First-principles data

A Cl atom (bonded to Zr, and to Al of the surface; one of 2 alike) of intact adsorbed ZrCl4 on AlN(0001), with three F for every four top Al atoms (coverage 1.00 per nm²) was studied in r2SCAN+rVV10 (remark: the slab has an unscreened polarization field; a bond of the surface opens), where its length of the Cl–Zr bond equals 2.61 angstrom, its chlorine–aluminum bond distance to the surface equals 2.29 angstrom and its z − z(top heavy atom of the adsorbate-free surface) equals 0.6 angstrom.